Computed values

With DFT (r2SCAN), we obtain for Sc15TaAg8Zn8 [No. 107] a density of electronic states g(E) within roughly 0.4 eV on either side of the Fermi level of 0.786 states/eV per atom.

With DFT (r2SCAN), we obtain for CoNi3Al4 [No. 47] a density of electronic states g(E) within roughly 0.4 eV on either side of the Fermi level of 0.486 states/eV per atom.

Calculations on the neutral point defect Zr_Ag in ScZrIrAg [No. 216] (32 atoms per supercell) with optB86b-vdW yield a density of electronic states g(E) within roughly 0.4 eV on either side of the Fermi level of 0.813 states/eV per atom.

With DFT (r2SCAN), we obtain for Zn substituting for Cu (next to 2 Co, 6 Cu and 4 Ni) in CoNiCu2 [P2/m] (6.25% Zn) a density of electronic states g(E) within roughly 0.4 eV on either side of the Fermi level of 0.624 states/eV per atom, a spin polarisation in the vicinity of the Fermi level of -49.63 %, a total spin magnetic moment of the cell of 18.04 Bohr magnetons and a maximum site-projected spin moment of 1.938 Bohr magnetons.